Within r²SCAN+rVV10, a freestanding (110)-oriented tetragonal HfO2 (P42/nmc) thin film with a thickness of 6 cation layers (indexed on a 3.6 × 3.6 × 5.2 Å cell, with 1 H2O taken up on each face per 26 Å² cell) (remark: not checked against measurements; it may have no barrier to the lower form; sensitive to the arrangement of H; only metastable) is found to have a change from the bulk in the spacing between cation layers 1 and 2 (counted from the face with the higher vacuum level) of 2.3 %, a change from the bulk in the spacing between cation layers 2 and 3 (counted from the face with the higher vacuum level) of -0.1 %, a change from the bulk in the spacing between cation layers 3 and 4 (counted from the face with the higher vacuum level) of 0.5 %, a change from the bulk in the spacing between cation layers 4 and 5 (counted from the face with the higher vacuum level) of -0.1 % and a change from the bulk in the spacing between cation layers 5 and 6 (counted from the face with the higher vacuum level) of 1.5 %. a free-standing (111) film of 3 cation layers cut from monoclinic (P21/c) ZrO2 (in-plane lattice relaxed, with areas as cut, bare) was studied in r²SCAN+rVV10 (remark: this method missed its lab check), where its change from the bulk in the spacing between cation layers 1 and 2 (counted from the surface, mean of both faces) equals 1.7 %.